DFT results

Calculations on the band of the O-H stretch of weakly hydrogen-bonded OH bonded to Si (mixed with the O-H stretch of OH bonded to Si; the higher in wavenumber of 2 such; one mode per cell) at the reacting site after the step O-SiMe3* + AlMe3 → O-AlMe2* + SiMe4 (earlier: SiMe3(NMe2) binds at O-H and loses NMe2 as HNMe2) on hydroxylated α-cristobalite SiO₂(101) (single silanols, 4.9 OH/nm²) (1.6 nm² surface cell) with r²SCAN+rVV10 (remark: the product may have lower forms) yield an average bond length for the stretching mode of 0.963 Å, a Cartesian force constant of the bonded pair projected onto the bond axis of 49.4 eV/Å², a fraction of the band's vibrational character from the assigned motion of 77 % and a HB length (H...O) of 2.50 Å.